First-principles data

Crystal  System  Theory  Remark  (+/0) charge transition level below the CBM [eV]  (+/0) charge transition level above the VBM [eV]
N on O's site in amorphous InGaZnO4 of low density (5.24 g/cm³)  at an O site originally bonded to Ga at 1.81 Å, Ga at 1.86 Å, Zn at 2.00 Å  HISS  a learned potential made the glass; not checked against measurements, and a related check on crystals missed; a single hole may be bound too weakly; one site in one model; includes a lasting rearrangement of the glass  2.22  1.25